First-principles data

At the r2SCAN+rVV10 level, the band of the O-H stretch of weakly hydrogen-bonded OH bonded to Hf and Si (one mode per cell) at the reacting site after the step B-O-H* + Hf(NMe2)4 → B-O-Hf(NMe2)3* + HNMe2 (earlier: BCl3 binds at O-H and loses Cl as HCl, then H2O replaces the grafted group's Cl with OH, releasing HCl (twice)) on α-cristobalite SiO<sub>2</sub>(101) slab bearing 4.9 single silanols (≡Si-OH) per square nanometer of surface (in-plane cell area of 1.6 nm²) (remark: such values missed their lab check in r2SCAN+rVV10; the product may have lower forms) shows a harmonic wavenumber of 3588 cm⁻¹ and a vibrational wavenumber in the harmonic approximation with hydrogen exchanged for deuterium of 2612 cm⁻¹.